hexagonal tantalum nitride (TaN) (P-62m), interstitial chlorine (Cl_i) diffusion, at rest Cl takes a site of N and pushes that atom out, in the slowest direction, nearly isotropic; PBEsol + harmonic transition-state theory on rescaled r2SCAN geometries and vibrations (remark: not checked against measurements; the small cell strains the interstitial, raising its energy; the small cell strains the saddle, raising its energy; one saddle of the network is mostly a move of host atoms, with an assumed prefactor; a lower path may have been missed; most of the impurity would be trapped at vacancies, so a measured diffusivity would be lower); log10 diffusivity (m²/s, T = 100 °C): -60.5; log10 diffusivity (m²/s, T = 400 °C): -36.3; log10 diffusivity (m²/s, T = 800 °C): -25.1; apparent activation energy of the diffusion coefficient at 400 °C: 4.01 eV; log₁₀ of the diffusivity prefactor in m²/s at 400 °C: -6.3
clean (0001) surface of ruthenium, reaction HfCp(NMe2)3 → Hf(C5H5)(NMe2)2* + NMe2* (HfCp(NMe2)3 = (cyclopentadienyl)tris(dimethylamido)hafnium) at a full inhibitor layer of 1,2,4-triazole (bound by triazole → C2H3N3*; 3.8 per nm²), less one molecule per cell,, lateral cell area 1.57 nm², under 10 Pa of gas; transition-state theory on rev-vdW-DF2//r2SCAN+rVV10 (remark: not checked against measurements; an unconfirmed saddle; the product can fall back, so it assumes a further step that takes 1 s; with estimated vibrations); base-10 logarithm of the per-site net rate in s⁻¹ at 150 °C, assuming no competing reactions: -10.8; base-10 logarithm of the per-site net rate in s⁻¹ at 250 °C, assuming no competing reactions: -12.7; base-10 logarithm of the per-site net rate in s⁻¹ at 350 °C, assuming no competing reactions: -13.9
ZrSiO4 (I41/amd), vacancy of Zr, charge +1, spin 1/2, about C1 symmetry, nucleus: O with 1 Si at 1.63 Å and 2 Zr at 2.11 to 2.32 Å, 2.77 Å from the atom with the most spin; PBEsol on HSE06 geometries (remark: the state is in doubt; the sign means little, as η is near 1); ¹⁷O quadrupolar coupling constant CQ: 2.48 MHz
non-crystalline Si3N4 with 4.3 surface NH2 and 4.3 surface NH per square nanometer, reaction C3H7Cl2Si* + H* → C3H8 + Cl2Si* at a full inhibitor layer of trichloro(propyl)silane (bound by Si(nPr)Cl3 + H* → SiC3H7Cl2* + HCl; 2.6 per nm²), 1.16 nm² supercell; HSE06-D3(BJ)//r2SCAN+rVV10 (remark: r2SCAN+rVV10 missed its lab check on layers' densities and losses; its edge-sharing tetrahedra may be unusually reactive; one patch of a glass that a learned potential made; the slab has a lower form); Ea: 3.32 eV; E_rxn, adsorbed final state: 0.53 eV; reaction energy to the separated products: 0.64 eV; desorption energy E_des of the gas-phase product: 0.11 eV
α-cristobalite SiO2(101) surface with 4.9 single silanol groups per nm², C atom (in C10H26HfN3; bonded to 2 H, N and C; one of 5 alike) of the adsorbed product of the step O-Hf(NEt2)3* → O-Hf(NHEt)(NEt2)2* + CH2=CH2 (earlier: Hf(NEt2)4 binds at O-H and loses NEt2 as HNEt2), at a coverage of 0.61/nm²; r2SCAN ΔSCF on r2SCAN+rVV10 geometries (remark: not checked against measurements; the product may have lower forms); core-level C 1s binding-energy shift (relative to C bonded to 2 H, N and C in gaseous Hf(NEt2)4): 0.14 eV; initial-state part of the C 1s shift (relative to C bonded to 2 H, N and C in gaseous Hf(NEt2)4): 0.52 eV; final-state (screening) part of the C 1s shift (relative to C bonded to 2 H, N and C in gaseous Hf(NEt2)4): -0.38 eV
gas-phase reaction SiCl3(OiPr) → SiCl2(OiPr) + Cl; a collision-limit estimate on ωB97M-V//PBE0-D3(BJ) (remark: not checked against measurements); log10 of an upper bound on the high-pressure rate constant in s⁻¹ at 200 °C: -35.1; log10 of an upper bound on the high-pressure rate constant in s⁻¹ at 300 °C: -25.9; log10 of an upper bound on the high-pressure rate constant in s⁻¹ at 400 °C: -19.4
amorphous Hf2Si2O5N2, reaction Si-N + NH3 → Si-NH2 + H-N of one molecule with one Si-N bond, lowest found in a search over such bonds; r2SCAN on r2SCAN+rVV10 geometries (remark: barely checked against measurements; a learned potential made the glass; probably about 0.2 eV too low, to judge by coupled cluster on molecules; the search is unsure in glasses with a metal; a higher saddle may lie on the way); ΔE‡ (relative to the separated gas molecule and glass): 0.12 eV
gaseous LaI2, name: lanthanum diiodide; B2GP-PLYP-D3(BJ)//ωB97X-D3(BJ) (remark: not checked against measurements; probably a little low, as the bonds to iodine come out too short); vertical EA: 1.26 eV; vertical detachment energy of the anion: 1.56 eV
Pt (Fm-3m), free-standing 0.23 nm thick (111) film, 1 atomic layer, 300 K, current along [1-21]; r2SCAN on rescaled PBEsol geometries (remark: not checked against measurements); ballistic conductance per width G/W at -0.2 eV relative to the Fermi level: 8.91 G₀/nm; ballistic conductance per width G/W at -0.1 eV relative to the Fermi level: 8.09 G₀/nm; ballistic conductance per width G/W at +0.1 eV relative to the Fermi level: 6.95 G₀/nm; ballistic conductance per width G/W at +0.2 eV relative to the Fermi level: 6.17 G₀/nm
Ga2O3 with an amorphous structure, O atom (bonded to 3 Ga at 1.87 to 1.93 Å) (the higher in coupling of 2 such), quenched structure 1, no defects; LAK on r2SCAN geometries (remark: such values missed their lab check; a learned potential made the glass); NQCC C_Q for ¹⁷O: 6.32 MHz
gaseous YOF, name: fluorooxoyttrium; PBE0-D3(BJ)//ωB97X-D3(BJ) (remark: not checked against measurements); vertical ionisation energy (VIE): 9.02 eV; adiabatic ionization energy: 8.45 eV; vertical EA: 1.20 eV; adiabatic electron affinity (EA_a): 1.24 eV; vertical detachment energy of the anion: 1.32 eV
solid ZnCl2 (Pna21), etch reaction ZnCl2(s) + C2H6(g) → ZnCl(C2H5)(g) + HCl(g); r2SCAN+rVV10; overall reaction energy per removed atom: 3.08 eV